With mBEEF, we obtain for the neutral francium vacancy in FrPbCO3F in P-6m2, No. 187 (28 atoms per supercell) a net spin moment of the cell of 0.999 μB and a largest spin moment on one atom of 0.141 μB.

With mTASK, we obtain for a neutral Pb vacancy (site 2 of 2) in CsNaPb2Br6 in R3 (40-atom cell) (remark: doubtful: the moment doesn't fit the electron count, so bands are partly filled on this k-mesh) a net spin moment of the cell of 1.001 μB and a largest spin moment on one atom of 0.100 μB.

Calculations on a phosphorus-on-selenium substitution (site 3 of 3) in Mg4Zn4S5Se3 in P3m1, No. 156 (site fraction 1/9) with GGA-PBEsol (remark: doubtful: the moment doesn't fit the electron count, so bands are partly filled on this k-mesh) yield a net spin moment of the cell of 0.529 μB and a largest spin moment on one atom of 0.213 μB.

With SCAN+rVV10, we obtain for neutral antisite aluminum on the chromium sublattice in silver chromium aluminum sulfide (AgCr4AlS8) in F-43m, No. 216 (28 atoms per supercell) (remark: not the ground state) a net spin moment of the cell of 21 μB and a largest spin moment on one atom of 3.003 μB.

Calculations on the neutral tantalum vacancy in tantalum silver sulfide (TaAgS2) in P63/mmc, No. 194 (32 atoms per supercell) with r²SCAN (remark: doubtful: the moment doesn't fit the electron count, so bands are partly filled on this k-mesh) yield a net spin moment of the cell of 0.554 μB and a largest spin moment on one atom of 0.053 μB.

Calculations on neutral antisite titanium on the iron sublattice in Ti2Fe2Rh2GaAl in P-4m2, No. 115 (32 atoms per supercell) with GGA-PBEsol (remark: doubtful: the moment doesn't fit the electron count, so bands are partly filled on this k-mesh) yield a net spin moment of the cell of 2.222 μB and a largest spin moment on one atom of 1.073 μB.

Calculations on Bi substituting for Mn in τ-MnAl in P4/mmm (1 in 16) with r²SCAN (remark: doubtful) yield a net spin moment of the cell of 42.39 μB.

Calculations on a neutral In vacancy (site 3 of 3) in In3Ga5Sb8 in P3m1 (48-atom cell) with HISS (remark: doubtful) yield a net spin moment of the cell of 1 μB and a largest spin moment on one atom of 0.088 μB.

With r²SCAN, we obtain for Zr substituting for In in chalcopyrite AgInS2 in I-42d (25% Zr) (remark: doubtful: the moment doesn't fit the electron count, so bands are partly filled on this k-mesh) a net spin moment of the cell of 0.793 μB and a largest spin moment on one atom of 0.330 μB.

With LDA, we obtain for a neutral C vacancy (site 2 of 6) in TiSi2C3 in Cm (48-atom cell) (remark: doubtful: the moment doesn't fit the electron count, so bands are partly filled on this k-mesh) a net spin moment of the cell of 1.778 μB and a largest spin moment on one atom of 0.447 μB.

Calculations on Re substituting for Sn in 2H-SnS2 in P-3m1 (1 in 9) with vdW-DF2 (remark: doubtful: it relaxed to a cell whose proportions differ from the given one's by over 8%) yield a net spin moment of the cell of 0.289 μB and a largest spin moment on one atom of 0.133 μB.

With optB88-vdW, we obtain for S substituting for Cl (site 3 of 3) in Zn2Cl3Br in Pmm2 (1 in 12) a net spin moment of the cell of 1.001 μB and a largest spin moment on one atom of 0.503 μB.

Calculations on the neutral bromine vacancy (5-fold site) in KSnFBr2 in P21/m, No. 11 (30 atoms per supercell) with r2SCAN+D3(BJ) yield a net spin moment of the cell of 1 μB and a largest spin moment on one atom of 0.085 μB.

With r²SCAN, we obtain for a neutral Y interstitial in Y2LuScO6 in P-6m2 (30-atom cell) (remark: doubtful: the moment doesn't fit the electron count, so bands are partly filled on this k-mesh) a net spin moment of the cell of 0.750 μB and a largest spin moment on one atom of 0.032 μB.

With r2SCAN+rVV10, we obtain for a molybdenum-on-tin substitution in chalcopyrite zinc tin phosphide in I-42d, No. 122 (site fraction 1/10) a net spin moment of the cell of 2 μB and a largest spin moment on one atom of 1.247 μB.

With HSE06, we obtain for a neutral Gd-on-Sr antisite in SrGd2O4 in Fd-3m (28-atom cell) (remark: doubtful) a net spin moment of the cell of 63.5 μB and a largest spin moment on one atom of 6.869 μB.